{"formula": "La3Cu", "sg": "P4/mmm", "xc": "PET-OMat-S (machine-learned potential)", "formation energy [eV per atom]": -0.1}